Within DFT-PBEsol, NiAsSe [Pmn2_1] is found to have a ΔHf of -0.34 eV atom⁻¹.

Cu2As [P4/nmm] was studied in DFT-r2SCAN, where its ΔHf equals 0.01 eV atom⁻¹.

Within rev-vdW-DF2, BaSr5Mg2Ag4 [I4/mmm] is found to have a ΔHf of -0.20 eV atom⁻¹.

Cd7S2Se3Te2 [R3m] was studied in AM05 (remark: doubtful: it includes the strain energy of another functional's geometry), where its ΔHf equals -0.51 eV atom⁻¹.

Within MACE-MPA-0 (machine-learned potential), Ta2VSiC4 [P3m1] is found to have a ΔHf of -0.03 eV atom⁻¹.

Within DFT-PBEsol, ScMg2Sb [P4/mmm] is found to have a ΔHf of -0.41 eV atom⁻¹.

CuNiSb [F-43m] was studied in DFT-r2SCAN, where its ΔHf equals -0.09 eV atom⁻¹.

In5Al2As4Sb3 [R3m] was studied in DFT-PBEsol, where its ΔHf equals -0.15 eV atom⁻¹.

Within DFT-PBEsol, InGaSb2 [Pmc2_1] is found to have a ΔHf of -0.08 eV atom⁻¹.

NbNiCu2 [P4mm] was studied in r2SCAN+rVV10, where its ΔHf equals 0.00 eV atom⁻¹.

Within BEEF-vdW, Zr2SSe2Te [Pm] is found to have a ΔHf of -1.29 eV atom⁻¹.

Within SevenNet-l3i5 (machine-learned potential), TiTaNb2 [Pmmm] is found to have a ΔHf of 0.01 eV atom⁻¹.

Tl2PdHgI6 [C2/m] was studied in SevenNet-l3i5 (machine-learned potential), where its ΔHf equals -0.53 eV atom⁻¹.

Within r2SCAN+rVV10, In2Ga2Se3Te [Cm] is found to have a ΔHf of -0.58 eV atom⁻¹.

HfGeO4 [I4_1/a] was studied in DFT-r2SCAN, where its ΔHf equals -2.83 eV atom⁻¹.

Within PET-OMAD-S (machine-learned potential), ScPdIn5 [P4/mmm] is found to have a ΔHf of -0.39 eV atom⁻¹.